DFT results

1. bare NiSi (010) substrate (Pnma axes, b < a, c), surface Ni atom (bonded to 4 Si, and to Cl of the adsorbate; 0.2 Å above the adsorbate-free surface's top heavy atom) beside reacted GaCl3 (split into Cl2Ga (on Ni and Si) and Cl (on Si)), θ = 0.89 nm⁻²: PBEsol ΔSCF on r2SCAN+rVV10 geometries (remark: its lab check passed, but had no case like this; the thin slab distorts; the surface is metastable, as it has a lower form; other products may be lower) Ni 2p3/2 binding energy shift relative to the substrate peak -0.88 eV